| compound | space group | system | functional | remark | result |
|---|---|---|---|---|---|
| La4SbTe7 | P-4m2 | neutral La vacancy (next to 9 Te), 24-atom cell | DFT-LDA | doubtful | average DOS within approximately ±0.4 eV of the Fermi level 0.395 states/eV per atom |
| Sc3Co2Al4 | P-6 | - | r²SCAN | - | average DOS within approximately ±0.4 eV of the Fermi level 0.462 states/eV per atom; spin polarization near the Fermi level -5.22 %; largest local magnetic moment (spin contribution) 0.749 Bohr magnetons |
| TiIrSi | Pnma, No. 62 | neutral vacancy on the titanium sublattice, 24-site supercell | r²SCAN | doubtful: the average over energy may be far from the value at the Fermi level itself, and can even change the other way | average DOS within approximately ±0.4 eV of the Fermi level 0.559 states/eV per atom |
| CaYAgIn | F-43m, No. 216 | lead-for-indium substitution, 1/8 substitution | DFT-LDA | - | average DOS within approximately ±0.4 eV of the Fermi level 0.545 states/eV per atom |
| NbRh | P4/mmm, No. 123 | cobalt-for-niobium substitution, 1/16 substitution | r²SCAN | - | average DOS within approximately ±0.4 eV of the Fermi level 0.760 states/eV per atom |
| LaAu3As2 | P-1, No. 2 | zirconium-for-lanthanum substitution, 1/4 substitution | HSE | - | average DOS within approximately ±0.4 eV of the Fermi level 0.197 states/eV per atom |
| SrLaCu2As2 | P-3m1, No. 164 | neutral interstitial xenon, 24-site supercell | r²SCAN | - | average DOS within approximately ±0.4 eV of the Fermi level 0.345 states/eV per atom |
| Sc8C3O | R-3m, No. 166 | neutral vacancy on the scandium sublattice (next to 2 C and 1 O), 48-site supercell | r²SCAN | - | average DOS within approximately ±0.4 eV of the Fermi level 0.603 states/eV per atom |
| Ti2CoGe | Pmc2_1, No. 26 | - | r²SCAN | - | average DOS within approximately ±0.4 eV of the Fermi level 0.824 states/eV per atom |
| Ti3PdAl2 | Cmmm, No. 65 | - | HISS | - | average DOS within approximately ±0.4 eV of the Fermi level 0.644 states/eV per atom |
| rhombohedral LaCuO3 | - | - | optB88-vdW | - | average DOS within approximately ±0.4 eV of the Fermi level 0.244 states/eV per atom |
| Ni3Au3InSn5 | P3m1 | neutral Au-on-Ni antisite (site 2 of 3), 36-atom cell | mBEEF | - | average DOS within approximately ±0.4 eV of the Fermi level 0.409 states/eV per atom |
| Zr2N2Te | P-3m1, No. 164 | - | SCAN | - | average DOS within approximately ±0.4 eV of the Fermi level 0.108 states/eV per atom |
| Zr3MnAl3Si2 | P-62m | neutral Zr vacancy, 27-atom cell | r²SCAN+rVV10 | - | average DOS within approximately ±0.4 eV of the Fermi level 0.502 states/eV per atom; spin polarization near the Fermi level -12.07 %; total magnetic moment per cell 5.397 Bohr magnetons; largest local magnetic moment (spin contribution) 2.846 Bohr magnetons |
| La3PbC | R-3m, No. 166 | indium-for-lead substitution, 1/7 substitution | GGA-PBEsol | - | average DOS within approximately ±0.4 eV of the Fermi level 0.572 states/eV per atom |
| Nb3Pd2Al3 | P-62m, No. 189 | - | HSE12s | - | average DOS within approximately ±0.4 eV of the Fermi level 0.460 states/eV per atom |
| Sr2AgGa3Al4 | P-4m2 | Li substituting for Ag, 1 in 4 | r²SCAN | doubtful | average DOS within approximately ±0.4 eV of the Fermi level 0.247 states/eV per atom |
| Sc4BBrCl4 | C2/m, No. 12 | neutral antisite boron on the chlorine sublattice (4-fold site), 30-site supercell | BEEF-vdW | - | average DOS within approximately ±0.4 eV of the Fermi level 0.333 states/eV per atom |
| Ni3GeSe4 | I-42m, No. 121 | neutral selenium self-interstitial, 32-site supercell | HSE | doubtful: the cells may differ in a second way, such as a distortion that only some of them made, so their differences needn't come from the stated change | average DOS within approximately ±0.4 eV of the Fermi level 0.368 states/eV per atom |
| Rb2VCl4Br2 | I4/mmm | Sr substituting for Rb, 1 in 8 | GGA-PBEsol | - | average DOS within approximately ±0.4 eV of the Fermi level 0.437 states/eV per atom; spin polarization near the Fermi level 99.73 %; total magnetic moment per cell 5 Bohr magnetons; largest local magnetic moment (spin contribution) 1.261 Bohr magnetons |
| Ca2Cu6P5 | I4/mmm, No. 139 | - | DFT-LDA | - | average DOS within approximately ±0.4 eV of the Fermi level 0.188 states/eV per atom |
| MnPd12Au3 | P4/mmm, No. 123 | - | GGA-PBEsol | - | average DOS within approximately ±0.4 eV of the Fermi level 1.201 states/eV per atom; largest local magnetic moment (spin contribution) 3.907 Bohr magnetons |
| FeGa5 | I4/mcm, No. 140 | platinum-for-iron substitution, 1/8 substitution | r²SCAN+rVV10 | - | average DOS within approximately ±0.4 eV of the Fermi level 0.400 states/eV per atom; spin polarization near the Fermi level -38.39 %; total magnetic moment per cell 10.47 Bohr magnetons; largest local magnetic moment (spin contribution) 1.873 Bohr magnetons |
| Cr3HfTi2N6 | P3m1, No. 156 | neutral vacancy on the nitrogen sublattice (site 2 of 6), 48-site supercell | GGA-PBEsol | - | average DOS within approximately ±0.4 eV of the Fermi level 0.505 states/eV per atom; spin polarization near the Fermi level 17.06 %; total magnetic moment per cell 23.99 Bohr magnetons; largest local magnetic moment (spin contribution) 2.132 Bohr magnetons |